| Formula | Symmetry | Case | Theory | Remark | Result |
|---|---|---|---|---|---|
| CaAu2Al | R-3m | - | HSE06 | - | DOS near EF (about ±0.4 eV) 0.373 states/eV per atom |
| tetragonal Hg2Rh | #123 | - | HSE12s | - | DOS near EF (about ±0.4 eV) 0.281 states/eV per atom |
| rhombohedral LiPt3 | #166 | - | PBEsol | - | DOS near EF (about ±0.4 eV) 0.586 states/eV per atom |
| orthorhombic GaAlCu6Zr4 | #42 | - | AM05 | - | DOS near EF (about ±0.4 eV) 0.641 states/eV per atom |
| trigonal Fe2Si | #164 | aluminum incorporated on the iron sublattice (AlFe) (next to 3 Fe and 5 Si), substituted fraction x = 1/24 | r2SCAN | - | DOS near EF (about ±0.4 eV) 0.455 states/eV per atom; spin polarization around the Fermi energy 33.69 %; total magnetization of the cell 25.22 Bohr magnetons; largest on-site spin moment 2.826 Bohr magnetons |
| tetragonal NiTeO | #129 | palladium incorporated on the nickel sublattice (PdNi), substituted fraction x = 1/8 | AM05+U | - | DOS near EF (about ±0.4 eV) 0.519 states/eV per atom |
| trigonal Zr6CN2 | #162 | neutral carbon self-interstitial (C_i), 27-atom supercell | PBEsol | - | DOS near EF (about ±0.4 eV) 0.658 states/eV per atom |
| ScCu4Al | F-43m | neutral N interstitial, 24-atom cell | optB88-vdW | - | DOS near EF (about ±0.4 eV) 0.326 states/eV per atom |
| V2CS | R-3m | - | r²SCAN+D3(BJ) | - | DOS near EF (about ±0.4 eV) 0.648 states/eV per atom |
| 6R-TaSe2 | #160 | - | LDA+U | - | DOS near EF (about ±0.4 eV) 0.581 states/eV per atom |
| orthorhombic Co5LaP3 | #63 | - | PBEsol | - | DOS near EF (about ±0.4 eV) 0.728 states/eV per atom |
| tetragonal SnCuNi2 | #123 | - | r2SCAN | - | DOS near EF (about ±0.4 eV) 0.491 states/eV per atom |
| famatinite-type Cu3SbSe4 | - | lead incorporated on the copper sublattice (PbCu) (site 2 of 2), 16.7% Pb substitution | optB88-vdW | - | DOS near EF (about ±0.4 eV) 0.553 states/eV per atom |
| rock-salt InAs | #225 | ruthenium incorporated on the indium sublattice (RuIn), substituted fraction x = 1/16 | r2SCAN | - | DOS near EF (about ±0.4 eV) 0.498 states/eV per atom |
| monoclinic PdZr2Ge2 | #12 | tin incorporated on the germanium sublattice (SnGe) (next to 1 Ge, 3 Pd and 5 Zr), substituted fraction x = 1/12 | HSE06 | - | DOS near EF (about ±0.4 eV) 0.379 states/eV per atom |
| orthorhombic W3TaSe6Te2 | #25 | bismuth incorporated on the selenium sublattice (BiSe) (site 1 of 3), 4.17% Bi substitution | rVV10 | - | DOS near EF (about ±0.4 eV) 0.416 states/eV per atom |
| LaY3Ag2 | P4/mmm | - | PBEsol | - | DOS near EF (about ±0.4 eV) 1.103 states/eV per atom; GH 26.72 GPa; Young's modulus (Voigt–Reuss–Hill average) 68.08 GPa; C11 82.16 GPa; C12 37.33 GPa; C13 37.27 GPa |
| hexagonal Al3Au2Y | #191 | zinc incorporated on the aluminum sublattice (ZnAl), substituted fraction x = 1/18 | PBEsol | - | DOS near EF (about ±0.4 eV) 0.278 states/eV per atom |
| GeSi6C6Sn | Cm | - | r²SCAN+SOC | - | DOS near EF (about ±0.4 eV) 0.071 states/eV per atom |
| tetragonal NiRuCa2Ge2 | #115 | neutral antisite germanium on the calcium sublattice (GeCa), 24-atom supercell | r²SCAN+rVV10 | - | DOS near EF (about ±0.4 eV) 0.541 states/eV per atom |
| cubic Laves phase Co2Ti | - | rhenium incorporated on the titanium sublattice (ReTi), 12.5% Re substitution | SCAN+rVV10 | - | DOS near EF (about ±0.4 eV) 1.045 states/eV per atom; spin polarization around the Fermi energy -33.05 %; total magnetization of the cell 17.9 Bohr magnetons; largest on-site spin moment 1.404 Bohr magnetons |
| SrPtAu11 | P-1 | neutral H interstitial, 26-atom cell | PBEsol | - | DOS near EF (about ±0.4 eV) 0.269 states/eV per atom |
| tetragonal Ru4Sc3Si | #123 | - | AM05 | - | DOS near EF (about ±0.4 eV) 0.771 states/eV per atom |
| cubic Al2Mo3C | #213 | tin incorporated on the aluminum sublattice (SnAl), substituted fraction x = 1/16 | PBEsol | doubtful: the cells may differ in a second way, such as a distortion that only some of them made, so their differences needn't come from the stated change | DOS near EF (about ±0.4 eV) 0.651 states/eV per atom |
| tetragonal IrFeHf2 | #123 | neutral vacant iron site (VFe), 32-atom supercell | r²SCAN+rVV10 | - | DOS near EF (about ±0.4 eV) 0.544 states/eV per atom; spin polarization around the Fermi energy 18.49 %; total magnetization of the cell 5.528 Bohr magnetons; largest on-site spin moment 1.641 Bohr magnetons |
| tetragonal Ni9Ti2Sb | #123 | silicon incorporated on the antimony sublattice (SiSb), substituted fraction x = 1/4 | r2SCAN | - | DOS near EF (about ±0.4 eV) 0.440 states/eV per atom |
| orthorhombic AgAu4Pt | #65 | neutral antisite gold on the platinum sublattice (AuPt), 36-atom supercell | HSE06 | - | DOS near EF (about ±0.4 eV) 0.227 states/eV per atom |
| tetragonal ordered FeS0.5Se0.5 | #99 | bromine incorporated on the sulfur sublattice (BrS), substituted fraction x = 1/8 | rVV10 | doubtful | DOS near EF (about ±0.4 eV) 0.738 states/eV per atom; spin polarization around the Fermi energy -2.92 %; total magnetization of the cell 5.497 Bohr magnetons; largest on-site spin moment 2.081 Bohr magnetons |
| orthorhombic Sc3Te4 | #55 | sulfur incorporated on the tellurium sublattice (STe) (4-fold site), substituted fraction x = 1/16 | PBEsol | - | DOS near EF (about ±0.4 eV) 0.404 states/eV per atom |
| trigonal Pt4TiSe8Te2 | #156 | neutral vacant platinum site (VPt) (site 1 of 4), 45-atom supercell | PBEsol | - | DOS near EF (about ±0.4 eV) 0.452 states/eV per atom; total magnetization of the cell 0.000 Bohr magnetons; largest on-site spin moment 0.000 Bohr magnetons |
| orthorhombic Sn2Ag2Ba | #69 | - | optB88-vdW | - | DOS near EF (about ±0.4 eV) 0.409 states/eV per atom |
| trigonal SnInSb | #156 | lead incorporated on the indium sublattice (PbIn), substituted fraction x = 1/9 | r2SCAN | doubtful | DOS near EF (about ±0.4 eV) 0.475 states/eV per atom |